Calculated properties

gas-phase dissociative ionization e⁻ + GeMe2Et → GeMe2⁺ + C2H5 + 2 e⁻ by r2SCAN-D4//ωB97X-D3(BJ) (remark: not checked against measurements) → thermochemical threshold energy at 0 K 9.59 eV
SiO2 on Si(111), Si atom (bonded to 1 H at 1.50 Å, 1 O at 1.75 Å and 3 Si at 2.35 to 2.54 Å; bonded to the added H; 0.4 Å into the Si from the interface) at interstitial H (charge -1; 0.6 Å into the amorphous SiO2 from the interface) in a stack by HSE06 ΔSCF (remark: atoms' shifts narrowly missed their lab check; one small model of the interface; the frozen core made Si's shifts 12% too large in test molecules) → core-level Si 2p binding-energy shift (relative to the mean line inside the Si without the defect) 0.07 eV
clean Ru(0001), Cl atom (bonded to Ta) of intact adsorbed TaCl5, coverage 0.99 per nm² by r2SCAN on r2SCAN+rVV10 geometries (remark: a charge-transfer final state, so the main line may lie higher) → Bader charge of Cl (with the core hole, counting its charge) 0.02 e, adsorbate's gain of Bader electrons with the core hole (which overstates the charge transfer) 0.86
the reaction HBr* + O* → OH* + Br* on Mo(321) by harmonic transition-state theory on optB88-vdW//rev-vdW-DF2 (remark: the same calculation in rev-vdW-DF2 missed its lab check on barriers) → log10 of the forward rate constant in s⁻¹ (200 °C, per site at unit coverages) 11.9, log10 of the forward rate constant in s⁻¹ (300 °C, per site at unit coverages) 12.0, log10 of the forward rate constant in s⁻¹ (400 °C, per site at unit coverages) 12.1, log10 of the backward rate constant in s⁻¹ (300 °C, per site at unit coverages) -4.2